Calculations on HNMe2 adsorbed on a free monolayer of MoSe2 (undissociated, 0.66 molecules/nm²) with ωB97M-V//r2SCAN+rVV10 (remark: not checked against measurements) yield a ΔE_ads (negative means binding) of -0.43 eV.

Calculations on Al(N(CH3)2)3 adsorbed on Al/Ni-terminated NiAl(110) precovered with 1.2 iPr-amd per nm² (1.64 nm² cell, iPr-amd: N,N'-diisopropylacetamidinate) with rev-vdW-DF2 (remark: this method missed its lab check on clean surfaces) yield a binding energy to the surface (negative if bound) of -1.64 eV and a coverage-induced change in adsorption energy from the clean surface (positive if weaker) of 0.93 eV.

With ωB97M-V//r2SCAN+rVV10, we obtain for GaMe3 adsorbed on GaN(0001), with H on three in four of the top Ga atoms (coverage 0.95 per nm², intact) (remark: not checked against measurements; the slab has an unscreened polarization field; at best metastable, as a reacted form is lower in r2SCAN+rVV10; a bond of the surface opens) a ΔE_ads (negative means binding) of -1.17 eV.

Calculations on IrCl(CO)₃* on Al/Ir-terminated IrAl(110) precovered with 3.9 C₂H₅/nm² (lateral cell area: 1.02 nm²) with optB88-vdW//rev-vdW-DF2 (remark: the same calculation in rev-vdW-DF2 missed its lab check on clean surfaces) yield a binding energy to the surface (negative if bound) of -2.73 eV.

Calculations on SiHCl₃ on Si-terminated tetragonal WSi₂(112) with 9.6 CO nm⁻² preadsorbed (lateral cell area: 1.24 nm²) with RPBE//rev-vdW-DF2 (remark: the same calculation in rev-vdW-DF2 missed its lab check on clean surfaces; the surface itself rearranges; the layer rearranges into a lower form than its reference; the layer has a lower arrangement that the search missed; the search may have missed a lower arrangement of the layer; may include a further rebuilding of the surface; the layer is metastable) yield a binding energy to the surface (negative if bound) of 0.41 eV and a coverage-induced change in adsorption energy from the clean surface (positive if weaker) of 0.18 eV.

Calculations on WF6 adsorbed on chlorinated α-Al2O3(0001), with 5.1 terminal Cl and 5.1 bridging OH per nm² (coverage 0.73 per nm², intact) with RPBE-D3//r2SCAN+rVV10 (remark: not checked against measurements; at best metastable, as a reacted form is lower in r2SCAN+rVV10) yield a ΔE_ads (negative means binding) of -0.18 eV.

Calculations on atomic I adsorbed on Si-terminated MnP-type RhSi(011) (axes b < a < c) precovered with 8.8 I per nm² (lateral cell area: 1.58 nm²) with RPBE//rev-vdW-DF2 (remark: the same calculation in rev-vdW-DF2 missed its lab check on clean surfaces; the layer rearranges into a higher form than its reference, and a lower one may exist) yield a binding energy to the surface (negative if bound) of -0.01 eV and a coverage-induced change in adsorption energy from the clean surface (positive if weaker) of 1.90 eV.

Calculations on ScCp2Cl adsorbed on Al/Sc-terminated Al3Sc(111) precovered with 5.4 C2H5 per nm² (2.03 nm² cell) with r2SCAN+rVV10//rev-vdW-DF2 (remark: the same calculation in rev-vdW-DF2 missed its lab check on clean surfaces) yield a binding energy to the surface (negative if bound) of -0.77 eV.